| crystal | symmetry | experiment | theory | remark | result |
|---|---|---|---|---|---|
| Mn2TiO6 | P21 | - | r²SCAN+U | - | maximum local magnetic moment 2.55 Bohr magnetons; magnetisation μ_0M 0.00 T; min(E_non-FM) − E_FM -21 meV per magnetic atom |
| La3Nb2Ge2 | I4/mmm | - | DFT-r2SCAN | the magnetic order is undecided | maximum local magnetic moment 0.57 Bohr magnetons; magnetisation μ_0M 0.00 T; spin polarization ratio at the Fermi energy (absolute value) 0.00 %; min(E_non-FM) − E_FM 0.0 meV per magnetic atom |
| FeCo | P4/mmm | FeCo (ordered CsCl type, Pm-3m): ordered moment = 3.05 μB (for Fe, approximate); FeCo (phase not stated): saturation magnetisation = 2.4 T (approximate value, 50% Co) | OFR2 | - | maximum local magnetic moment 2.57 Bohr magnetons; magnetisation μ_0M 2.22 T; spin polarization ratio at the Fermi energy (absolute value) 52 %; min(E_non-FM) − E_FM 9 meV per magnetic atom |
| Cu2FeF6 | P2_1/c | - | r²SCAN+U | - | maximum local magnetic moment 3.47 Bohr magnetons; min(E_non-FM) − E_FM -18 meV per magnetic atom |
| Ba2Fe3O7 | I-4 | - | DFT-r2SCAN | - | maximum local magnetic moment 3.50 Bohr magnetons; magnetisation μ_0M 0.00 T; min(E_non-FM) − E_FM -461 meV per magnetic atom |
| Ba2Ni3Ir5 | R-3m | - | DFT-r2SCAN | the magnetic order is undecided | maximum local magnetic moment 0.72 Bohr magnetons; magnetisation μ_0M 0.02 T; spin polarization ratio at the Fermi energy (absolute value) 3 %; min(E_non-FM) − E_FM 1 meV per magnetic atom |
| Fe4Pt3Ga | I4/mmm | - | DFT-r2SCAN | - | maximum local magnetic moment 3.14 Bohr magnetons; magnetisation μ_0M 1.36 T; spin polarization ratio at the Fermi energy (absolute value) 61 %; min(E_non-FM) − E_FM 67 meV per magnetic atom |
| TiRuO4 | P-42_1m | - | DFT-r2SCAN | - | maximum local magnetic moment 0.97 Bohr magnetons; magnetisation μ_0M 0.00 T; min(E_non-FM) − E_FM -146.5 meV per magnetic atom |
| Th5FePd14 | C2/m | - | DFT-r2SCAN | the magnetic order is undecided | maximum local magnetic moment 2.28 Bohr magnetons; magnetisation μ_0M 0.04 T; spin polarization ratio at the Fermi energy (absolute value) 2 %; min(E_non-FM) − E_FM 2 meV per magnetic atom |
| LaVP2 | Pnma | - | r²SCAN+rVV10 | - | maximum local magnetic moment 1.31 Bohr magnetons; magnetisation μ_0M 0.00 T; spin polarization ratio at the Fermi energy (absolute value) 0.00 %; min(E_non-FM) − E_FM -40 meV per magnetic atom |
| PdTiO3 | R-3 | - | r²SCAN+U | - | maximum local magnetic moment 1.24 Bohr magnetons; magnetisation μ_0M 0.00 T; min(E_non-FM) − E_FM -20 meV per magnetic atom |
| Cu2PdGeO5 | P2/m | - | DFT-r2SCAN | the magnetic order is undecided | maximum local magnetic moment 0.58 Bohr magnetons; magnetisation μ_0M 0.11 T; spin polarization ratio at the Fermi energy (absolute value) 4 %; min(E_non-FM) − E_FM -11 meV per magnetic atom |
| BaSr5As3 | P1 | - | DFT-r2SCAN | the magnetic order is undecided | maximum local magnetic moment 0.10 Bohr magnetons; magnetisation μ_0M 0.02 T |
| MnNi3Si8 | Pm-3m | - | DFT-r2SCAN | the magnetic order is undecided | maximum local magnetic moment 1.22 Bohr magnetons; magnetisation μ_0M 0.08 T; spin polarization ratio at the Fermi energy (absolute value) 37 %; min(E_non-FM) − E_FM 0.0 meV per magnetic atom |
| KTi2F7 | I4/mmm | - | r²SCAN+U | - | maximum local magnetic moment 0.66 Bohr magnetons; magnetisation μ_0M 0.00 T; min(E_non-FM) − E_FM -15 meV per magnetic atom |
| Zr2Nb6Fe11 | P-6m2 | - | DFT-r2SCAN | - | maximum local magnetic moment 2.63 Bohr magnetons; magnetisation μ_0M 0.92 T; spin polarization ratio at the Fermi energy (absolute value) 15 %; min(E_non-FM) − E_FM 4 meV per magnetic atom |